First-principles data

We ran ωB97M-V//r2SCAN+rVV10 with a CCSD(T) cluster correction on the reaction O-SiH2(NEt2)* + OH → O-SiH2(OH)* + NEt2 (ligand's substitution by a radical; following O-H* + SiH2(NEt2)2 → O-SiH2(NEt2)* + HNEt2; the grafted Si is bonded to one O of the surface) on α-cristobalite SiO2(101) surface with a single-silanol density of 4.9 nm⁻² (in-plane supercell area 1.63 nm²) (remark: not checked against measurements) and found that its net reaction energy including product desorption, from separated reactants to separated products is -1.19 eV, its E_rxn with the gaseous product still adsorbed, relative to the separated reactants is -1.94 eV and its energy cost of desorbing the gaseous product from the surface is 0.76 eV. We ran DD-RSH-CAM on vanadium on the aluminum site in Ga7AlAs8 [F-43m, No. 216] (atomically ordered alloy) (remark: this method missed its lab check on levels) and found that its zero-phonon line for hole capture in charge state -1 is 1.23 eV, its Franck–Condon relaxation energy on hole trapping by the -1 charge state is 0.18 eV, its average phonon energy for hole capture in charge state -1 is 22 meV, its lower bound on the Huang–Rhys factor S for hole capture in charge state -1 is 8.2, its classical hole capture barrier (q = -1) is 1.49 eV and its vertical emission energy for radiative hole capture by the -1 state is 1.04 eV.